DFT results

ScAuC (space group P63mc) was studied in PBEsol (remark: without LO-TO splitting), where its highest Γ-point phonon frequency equals 445 cm^-1. ordered PbS0.5Se0.5 (space group No. 156) was studied in PET-OMat-S (machine-learned potential) (remark: without LO-TO splitting), where its highest Γ-point phonon frequency equals 151 cm^-1. Within PET-MAD-S 1.6 (machine-learned potential), ordered AlAs0.25P0.75 (space group No. 115) (remark: without LO-TO splitting) is found to have a highest Γ-point phonon frequency of 470 cm^-1. Within PBEsol, ScAgO2 (space group P63/mmc) (remark: without LO-TO splitting) is found to have a highest Γ-point phonon frequency of 672 cm^-1.